DFT results

We ran DFT-PBE on a (001) surface slab of cobalt monosilicide (about 9 Å thick, with Ru for the outermost Co) and found that its mean nearest-neighbor separation is 2.322 angstrom, its vertical height h between the lowest and highest atoms is 7.719 angstrom and its shortest interatomic distance between a substituted site and the remainder of the film is 2.374 angstrom.
We ran DFT-PBE on the O3-type sodium chromium disulfide (112̄0) surface (7.1 Å film) and found that its total magnetic moment per atom is 0.8 μB per atom.
When aluminum at the cadmium position (site 1 of 3) in Cd₃Se₄Zn (P3m1) (8.33% Al) is calculated with DFT-PBEsol, the cell parameter a is 4.208 angstrom, the unit-cell parameter c is 13.93 angstrom, the average of the 4 shortest interatomic distances from the doping site is 2.440 angstrom and the relative variation of the volume per atom is -0.227 %.
When O₇Sb₂Si (P6₃/m) is calculated with SCAN, the calculated VBM–CBM gap is 2.5 eV.